Ruddlesden-Popper strontium orthotitanate, +1.5% biaxial strain in the (100) plane by PET-MAD-S 1.6+D3(BJ) (machine-learned potential) => min. optical phonon freq. at Γ (imag. as negative) 86.63 cm⁻¹
NaCuSc2Te4 (P4/mmm) by AM05 => min. optical phonon freq. at Γ (imag. as negative) -59.19 cm⁻¹